- C, sheet, two layers, parallel, C over a hollow: SCAN calculated band gap 0.0 eV
- trigonal CoPdNi (P3m1, No. 156): DFT-r2SCAN calculated band gap 0.0 eV
- hexagonal Zr<sub>2</sub>CN (P-6m2, No. 187): DFT-PBEsol calculated band gap 0.0 eV
- M-type LuTaO<sub>4</sub>: HSE06@PBE calculated band gap 6.0 eV
- β-Mg<sub>3</sub>As<sub>2</sub>: HSE06@PBE calculated band gap 1.5 eV; vs experiment: Mg3As2 (cubic, Ia-3): band gap = 2.6 eV
- WS<sub>2</sub>, 2D slab, two layers, parallel, S over a hollow: DFT-HSE06 calculated band gap 1.9 eV
- CdMgO2 (P-4m2): mBJ calculated band gap 2.8 eV
- InSn (P3m1), 4 + 4 superlattice: DFT-PBEsol calculated band gap 0.0 eV; vs experiment: InSn (phase not stated): band gap = 0 eV (a metal, no gap)
- orthorhombic Ir<sub>4</sub>Pd<sub>3</sub>Au<sub>3</sub> (Pmmm, No. 47), 1 + 1 superlattice: DFT-PBEsol calculated band gap 0.0 eV
- Si3H, sheet, two layers, parallel, H over a hollow: PBE0@PBE calculated band gap 2.2 eV
- tetragonal NiAuMgZn (P4/mmm, No. 123), 1 + 1 superlattice: DFT-PBEsol calculated band gap 0.0 eV
- monoclinic AlGaAsSb (Pm, No. 6), 3 + 3 superlattice: AM05 (remark: doubtful: so small a gap may close between the k-points) calculated band gap 0.0 eV
- CdBr<sub>2</sub>, 2D slab: DFT-HSE06 calculated band gap 4.5 eV
- orthorhombic Al<sub>3</sub>PSbAs (Pmm2, No. 25), 1 + 1 superlattice: PBE+D3(BJ) calculated band gap 0.7 eV
- In2SeS, sheet, two layers, parallel, S over Se: PBE+D3(BJ) calculated band gap 1.3 eV
- trigonal Ru<sub>2</sub>Cu (P-3m1, No. 164): DFT-r2SCAN calculated band gap 0.0 eV
- Ge2SiCAs4O2 (P1), 1 + 1 superlattice: HSE06@PBE calculated band gap 1.1 eV
- PtSe2, sheet, two layers, turned 180°, Se over a deeper Se: PBE+D3(BJ) calculated band gap 0.5 eV
- hexagonal Y<sub>2</sub>Fe<sub>2</sub>CuNi<sub>6</sub>Pt (P-6m2, No. 187), 1 + 1 superlattice: LDA (VWN) calculated band gap 0.0 eV
- Y2TaNbO8 (P2), 1 + 1 superlattice: HSE06@PBE calculated band gap 5.6 eV
- Mg2TeSe (P4/mmm), 1 + 1 superlattice: DFT-PBEsol calculated band gap 0.7 eV
- tetragonal Fe<sub>2</sub>PdNi (P4/mmm, No. 123): DFT-PBEsol calculated band gap 0.0 eV
- trigonal NaLiAl<sub>2</sub>S<sub>4</sub> (P3m1, No. 156), 1 + 1 superlattice: DFT-HSE06 calculated band gap 1.3 eV
- layered hexagonal ScN: DFT-r2SCAN calculated band gap 0.8 eV; vs experiment: ScN (Fm-3m): band gap = 0.9 eV